formula & symmetry & case & theory & deformation potential Ξ of the conduction band [eV] \\
\hline
Ba3MgTe2S3 & No. 176 & temperature: 600, bands: hse06, carriers: electrons, doping: 19 & strained cells' levels (r2SCAN, without spin-orbit coupling) & 3.1 \\
CaSb2Te4 & No. 166 & - & strained cells' levels (r2SCAN, without spin-orbit coupling) & 3.5 \\
Cu2CdSiTeSe3 & No. 8 & - & strained cells' levels (r2SCAN, without spin-orbit coupling) & 5.5 \\
WRe2Te4 & P-1 & temperature: 600, bands: hse06, carriers: electrons, doping: 19 & strained cells' levels (r2SCAN, without spin-orbit coupling) & 0.8 \\
In6MoO12 & No. 148 & temperature: 900, bands: hse06, carriers: electrons, doping: 19 & strained cells' levels (r2SCAN, without spin-orbit coupling) & 1.4 \\
ordered Cd0.125Zn0.875Se & No. 216 & - & strained cells' levels (r2SCAN, without spin-orbit coupling) & 6.0 \\
Ba2YMgSb3 & No. 194 & temperature: 600, bands: hse06, carriers: electrons, doping: 19 & strained cells' levels (r2SCAN, without spin-orbit coupling) & 3.0 \\
Au3TaTe4 & P-43m & temperature: 900, bands: hse06, carriers: electrons, doping: 19 & strained cells' levels (r2SCAN, without spin-orbit coupling) & 0.9 \\
Sr3SnI2 & No. 15 & - & strained cells' levels (r2SCAN, without spin-orbit coupling) & 2.8 \\
Bi2Nb3Te5 & No. 217 & temperature: 600, bands: hse06, carriers: electrons, doping: 19 & strained cells' levels (r2SCAN, without spin-orbit coupling) & 0.8 \\
Tl4Si2Te5Se & No. 5 & - & strained cells' levels (r2SCAN, without spin-orbit coupling) & 1.1 \\
GeSiBr & P63/mmc & temperature: 300, bands: hse06, carriers: electrons, doping: 19 & strained cells' levels (r2SCAN, without spin-orbit coupling) & 7.2 \\
Zn2AuInTe4 & No. 7 & temperature: 300, bands: hse06, carriers: electrons, doping: 19 & strained cells' levels (r2SCAN, without spin-orbit coupling) & 6.5 \\
sulvanite-type copper tantalum telluride & - & temperature: 900, bands: hse06, carriers: electrons, doping: 19 & strained cells' levels (r2SCAN, without spin-orbit coupling) & 2.1 \\
Sr2BiI & No. 227 & temperature: 900, bands: hse06, carriers: electrons, doping: 19 & strained cells' levels (r2SCAN, without spin-orbit coupling) & 2.8 \\
thallium bismuth selenide & No. 166 & temperature: 600, bands: hse06, carriers: electrons, doping: 19 & strained cells' levels (r2SCAN, without spin-orbit coupling) & 3.9 \\
Sb2TeSe2 & No. 62 & temperature: 600, bands: hse06, carriers: electrons, doping: 19 & strained cells' levels (r2SCAN, without spin-orbit coupling) & 2.3 \\
TlCuO & No. 119 & temperature: 600, bands: hse06, carriers: electrons, doping: 19 & strained cells' levels (r2SCAN, without spin-orbit coupling) & 0.8 \\
RbBaYWO6 & No. 129 & - & strained cells' levels (r2SCAN, without spin-orbit coupling) & 0.5 \\
LiAuGa2Te4 & No. 82 & - & strained cells' levels (r2SCAN, without spin-orbit coupling) & 5.8 \\
Ba3AlN3 & No. 14 & temperature: 900, bands: hse06, carriers: electrons, doping: 19 & strained cells' levels (r2SCAN, without spin-orbit coupling) & 2.8 \\
AgMgGaSe3 & No. 8 & - & strained cells' levels (r2SCAN, without spin-orbit coupling) & 4.1 \\
ordered InSe0.75S0.25 & No. 186 & - & strained cells' levels (r2SCAN, without spin-orbit coupling) & 3.7 \\
2H-barium nickelate & No. 194 & temperature: 900, bands: hse06, carriers: electrons, doping: 19 & strained cells' levels (r2SCAN, without spin-orbit coupling) & 1.5 \\